When La4IrSe2S (P2/m) is calculated with r2SCAN+rVV10, the field gradient Vzz (S) is 0.94 ×10²¹ V/m², the field gradient's asymmetry (S) is 0.34, the quadrupole coupling size (S) is 1.58 MHz and the highest NQR line (S) is 0.803 MHz. When Ho6WO12 (R-3) is calculated with r2SCAN, the formation energy is -3.7 eV per atom. We ran r2SCAN+rVV10 on C15H10BrClO (P-1) and found that its electrons per atom (filled shells, Br 4p) is 5.0, its band centre from the valence band top (filled shells, Br 4p) is -2.30 eV, its electrons per atom (filled shells, Cl 3p) is 5.1 and its band centre from the valence band top (filled shells, Cl 3p) is -3.19 eV. We ran r2SCAN on CaTiSi2O7 (C2) and found that its electron mass (at 23° from c) is 12 m_e, its electron mass (along b) is 26 m_e and its electron mass (at 4° from [101]) is 27 m_e.